Q: What does HISS give for a normal Al-O bond close to the 4H-SiC(0001)/Al$_2$O$_3$ interface (1.3 Å into the amorphous Al2O3 from interface 1, the Si face, (0001), of 4H-SiC against Al2O3, total charge 0, reaction: among the atoms of Al-O + HF, a step that breaks O-H and forms O-H) (remark: one path at one site in one model; not checked against measurements)?
A: The energy difference between final and initial states, E$_f$ − E$_i$ is 0.39 eV.

Task: estimate the r2SCAN+rVV10 result for a ferroelectric Pca2_1 ZrO$_2$(001) film sandwiched between Ti-terminated TiN(111) electrodes under short-circuit conditions (8 cation planes thick, rock-salt TiN strained to fit the film, abrupt single-domain model, polarization counted from cubic fluorite, with 1/2 O removed for each outermost cation at its top interface, polarized toward the top interface) (remark: not checked against measurements; a band edge is near the Fermi level in r2SCAN+rVV10, so carriers may spill into the film).
Answer: out-of-plane electric field E$_{film}$ (negative if opposed to the polarization P) -3.6 MV/cm